Computed values

At the r2SCAN level, (111) cleavage through a layer of substitutional Cu on Co sites in CoSi2 (cobalt disilicide) (Fm-3m) (fluorite-type structure, 2.05 Cu per nm² or 1 per 4 primitive cells of the plane, neutral cell, cut between atomic planes 1.53 Å apart, with Si outermost on both sides) (remark: not checked against measurements) shows a change in rigid work of separation per Cu atom relative to the pure crystal of -0.46 eV, a σ_max of the rigid traction–separation curve of 29.9 GPa and a relative change in cohesive strength (peak traction) vs. the pure crystal of -2.7 %.